Simulation summary

Calculations on the reaction O-H* + Ru(tmm)(CO)3 → O-Ru(CO)3(tmm·H)* (Ru(tmm)(CO)3 = tricarbonyl(trimethylenemethane)ruthenium) at a full inhibitor layer of butyltrihydroxysilane (bound by Si(nBu)(OH)3 → SiC4H11O3* + H*; 2.8 per nm²) on model SiOCH: methylated a-SiO$_{2}$, 2.8 Si-CH$_{3}$ nm⁻², 1.4 OH nm⁻² (1.45 nm² supercell) with r²SCAN+rVV10 (remark: not checked against measurements; one patch of a glass that a learned potential made; the slab may have a lower form) yield a reaction energy to the adsorbed products, relative to the separated reactants of 0.71 eV. With G0W0@r²SCAN + r²SCAN relaxation energies, we obtain for interstitial Si in wurtzite BeO in P63mc (remark: a lower state may be missing; not converged with the cell's size; an unsure finite-size correction; the host's gap may be too narrow; not checked against measurements) a (−4/−2) defect level above the top of the valence band of 8.46 eV. With r2SCAN, we obtain for an In atom (neighbours O at 2.10, 2.16, 2.22, 2.23, 2.24 and 2.27 Å; nearest metal Zn at 3.10 Å; 5.0 Å from the defect) at an O vacancy (charge +1; the missing O was bonded to 2 In, 1 Ga and 1 Zn; nearest metals Ga at 1.9 Å, Zn at 2.0 Å, In at 2.2 Å, In at 2.3 Å and Ga at 3.7 Å) in amorphous InGaZnO4 (cooled at 270 K/ps) (remark: not checked against measurements; a learned potential made the glass; it may ionize in a larger cell; this method's Ga and In couplings were 30 to 70% too small in two measured radicals; the isotropic part lacks core polarization; this form is never the stable one in HSE06) a ¹¹⁵In hyperfine tensor average (A$_{xx}$ + A$_{yy}$ + A$_{zz}$)/3 of 256 MHz, a ¹¹⁵In HFCC (smallest-magnitude principal component) of 253 MHz, a second-strongest principal hyperfine coupling to the indium-115 nucleus of 254 MHz and a principal ¹¹⁵In hyperfine coupling constant of greatest magnitude of 262 MHz. Calculations on polar orthorhombic (Pca21) Hf$_{0.5}$Zr$_{0.5}$O$_{2}$ with Ti on 6.25% of the cation sites ((111) film, +1% biaxial strain, Hf$_{15}$Zr$_{15}$Ti$_{2}$O$_{64}$ SQS cell, homogeneous polarization switching via Pbcm with O crossing the cation planes) with r²SCAN+rVV10 (remark: not checked against measurements) yield a polarization reversal barrier of 147.5 meV per formula unit, a total energy change on polarization reversal with the dopant configuration frozen of 1.9 meV per formula unit, a half of the polarisation reversal 2P_s along the c-axis of 70.9 μC cm⁻² and an out-of-plane component of the spontaneous polarization (P$_{s}$) of 40.9 μC cm⁻².